Simulation summary

Crystal & Space group & Method & Remark & Energy relative to the Fd-3m structure [meV/atom] \\
\hline
Ti2C & R-3m & HSE06 & doubtful: it includes the strain energy of another functional's geometry & 22.46 \\
Cu2In intermetallic & No. 139 & r2SCAN+SOC & doubtful & 61.13 \\
MgAl2O4 (magnesium aluminium oxide) & No. 63 & SCAN & doubtful: it includes the strain energy of another functional's geometry & 96.93 \\